| compound | symmetry | functional | smallest interatomic separation [angstrom] |
|---|---|---|---|
| La<sub>2</sub>ScTiO<sub>6</sub> | P2<sub>1</sub>/c | DFT-HSE06 | 2.039 |